* hexagonal KFeSiO4 (P63): r2SCAN+U atomic volume 15 Å3/atom
* monoclinic Cs2KVI6 (C2/m): r2SCAN+U+rVV10 atomic volume 44 Å3/atom